Computed values

MoCu (Amm2, no. 38)
functional: DFT (r2SCAN)
electron-phonon coupling constant λ: 0.716
electrons' mean free path at 300 K: 2.467 nm